pyrochlore Pb<sub>2</sub>Nd<sub>2</sub>O<sub>7</sub>, temperature: 300 / Boltzmann equation in r²SCAN / Tr(κ<sub>L</sub>)/3 (r2SCAN, T = 300 K) 6.4 W/mK / r2SCAN BTE phonon thermal conductivity κ<sub>ph</sub> in the direction of poorest heat conduction at 300 K 6.40 W/mK / lattice thermal conductivity anisotropy ratio κ<sub>max</sub>/κ<sub>min</sub> at 300 K (BTE, r2SCAN) 1.00 / mean phonon Γ/ω (r2SCAN, 300 K) 3.5 % / wave-like tunneling fraction of the lattice thermal conductivity at 300 K from the Boltzmann transport equation with r2SCAN 8 %